[PBEsol ΔSCF on r2SCAN+rVV10 geometries] β-Si3N4 (0001) facet functionalized with NH2 at 6.0/nm² and NH at 6.0/nm², Hf atom (in C4H12HfN2; bonded to 2 N, and to 3 N of the surface) of the adsorbed product of the step N-H* + N-Hf(NMe2)3* → (N)2Hf(NMe2)2* + HNMe2 (earlier: Hf(NMe2)4 binds at N-H and loses NMe2 as HNMe2), adsorbed at an areal density of 0.67/nm² (remark: its lab check passed, but had no case like this; its calibration, in a metal, may not carry over; the product may have lower forms; less sure for a transition metal in a compound): core-level Hf 4f7/2 binding energy (from the vacuum level of the adsorbate-free surface, calibrated to one measured line) = 18.96 eV
[ωB97M-V//ωB97X-D3(BJ)] gas-phase dissociation PEt3⁺ → PEt2 + C2H5⁺ (remark: not checked against measurements): dissociation energy at 0 K = 3.50 eV
[DD-PBE0 on HSE06 geometries] sapphire (aluminum oxide), complex formed by magnesium replacing aluminum and a hydrogen interstitial, charge +1, spin 1/2, about C1 symmetry, nucleus: Al with 6 O at 1.84 to 2.05 Å, 1.99 Å from the atom with the most spin (remark: this charge is never the stable one; the sign means little, as η is near 1): quadrupole coupling eQVzz/h of ²⁷Al = -5.94 MHz
[LAK on r2SCAN geometries] amorphous InGaZnO4 of low density (4.75 g/cm³), O atom (bonded to 3 In; 3.11 Å from the defect) at interstitial H (charge -1; as H on metal; nearest metals Ga at 1.6 Å, Zn at 2.1 Å, Ga at 3.2 Å, Zn at 3.4 Å and In at 3.7 Å) (remark: such values missed their lab check; a learned potential made the glass; usually not the lowest form at this charge): quadrupole coupling C_Q of ¹⁷O = 4.63 MHz
[HSE] 4H-silicon carbide, rhenium replacing silicon, Wyckoff 2b site, 4-fold coordinated by C, mean neighbour distance 1.89 Å (remark: a charge may not be stable): highest stable charge = 2 e
[r2SCAN+rVV10 on rescaled rev-vdW-DF2 geometries] Ti in place of one Co atom 3.0 Å below the Co/Si-terminated CoSi(100) surface (remark: the same calculation in rev-vdW-DF2 missed its lab check on pure metals; the slab may have a lower magnetic state): segregation energy (from the like site 4.3 Å deep, negative if this site is favored) = -0.67 eV
[HSE06 + Boltzmann transport with a constant mean free path] LiLaBi2 (space group P4/nmm), r2SCAN lattice parameters and atomic positions (remark: the same calculation in r2SCAN missed its lab check; without dispersion, so weakly bound layers or chains may lie too far apart; so anisotropic that a polycrystal's value can lie far from the mean): apparent carrier density from the size of the mean Hall coefficient at 295 K = 0.555 ×10²² cm⁻³, Hall mobility at 295 K per nm of mean free path = 3.63 cm²/(V s)
[rev-vdW-DF2//r2SCAN+rVV10] initially unpassivated aluminum (111) surface with chlorine adsorbed to an areal density of 10.9 atoms/nm², removal of one surface atom as AlCl(g), 0.83 nm^2 surface supercell (remark: not checked against measurements; a rebuilt layer, which a real surface needn't reach; an upper bound): removal energy (at the easiest site found, with any ligands taken from the surface) = 2.00 eV
[ωB97M-V/SMD//B3LYP-D4] the second transition state in the aqueous oxidation of the Si-H bond of Si(SiH3)(CH3)(OH)-H (a cluster model of silicon with carbon) by H2O2, 3 further explicit waters, etchant at 1 mol/L, multistep oxidation; at this point: H-O forms, Si-H breaks, O-O breaks and H transfer: Si-H Wiberg bond order (bond to the leaving group) = 0.66, intrinsic atomic orbital charge on the central Si = 1.13 e, intrinsic atomic orbital charge on the leaving H = -0.23 e
[HSE] H_i defect in amorphous In-Ga oxide, cation ratio In:Ga = 1:1, avg. of 9 sites, 2 In + 1 Ga around the O of the OH group (remark: a learned potential made the glass; not checked against measurements): lowest single-hop barrier (charge +1, the proton moves to another O) = 0.63 eV
[r2SCAN + Boltzmann transport with a constant mean free path] skutterudite rhodium triphosphide, r2SCAN lattice parameters and atomic positions (remark: not checked against measurements; its Fermi surface is small, so slight doping could change this greatly): transverse orbital magnetoresistance Δρ/ρ (averaged over three axes, with field times mean free path at 100 T nm) = 2.5 %, transverse orbital magnetoresistance Δρ/ρ (averaged over three axes, with field times mean free path at 1000 T nm) = 140 %, longitudinal orbital magnetoresistance Δρ/ρ (averaged over three axes, with field times mean free path at 100 T nm) = 0.36 %, longitudinal orbital magnetoresistance Δρ/ρ (averaged over three axes, with field times mean free path at 1000 T nm) = 4.1 %
[PBEsol ΔSCF on r2SCAN geometries] monoclinic ZrO2 (space group P21/c), C on O's site next to C on O's site, charge -2, on the O site with 4 Zr at 2.15 to 2.27 Å and the O site with 3 Zr at 2.05 to 2.16 Å, atom: Zr with 5 O at 2.04 to 2.51 Å and 2 C at 2.13 to 2.19 Å, 2.1 Å from the defect (remark: such values missed their lab check, which had only other elements; less sure, as charge may have moved towards the hole): core-level Zr 3d binding-energy shift (relative to the perfect crystal) = -2.00 eV